DFT results

crystal	space group	functional	result
Lu2CdSnO6	R3, #146	DD-r²SCANH with spin-orbit coupling	calculated bandgap energy 5.45 eV
RbFePdF6	I-4, #82	r²SCAN+U	maximum magnetic moment on an individual atom 3.98 Bohr magnetons; magnetisation μ0M 0.00 T; energy by which FM order is favored over the best competing order -4 meV per magnetic atom
NaMn4AsS3	P4mm, #99	r2SCAN	theoretical density 3.53 g/cm³; energy above the convex hull of competing phases 64 meV/atom; cohesive energy (E_coh) 3.77 eV atom⁻¹
Na3In3Te2Se4	R3m	HSE06	calculated Eg^dir 0.90 eV
GdMgIn	P-62m, #189	r2SCAN	maximum magnetic moment on an individual atom 7.27 Bohr magnetons; abs(P(EF)) 19 %
SiNCl	Pca21, #29	rev-vdW-DF2	theoretical density 2.43 g/cm³; energy above the convex hull of competing phases -11 meV/atom
MgP2O4F4	I-4, #82	r²SCAN+rVV10	E_f -2.79 eV atom⁻¹
Li3MnSb2	P-4m2, #115	r2SCAN	volume per atom 20.9 A^3/atom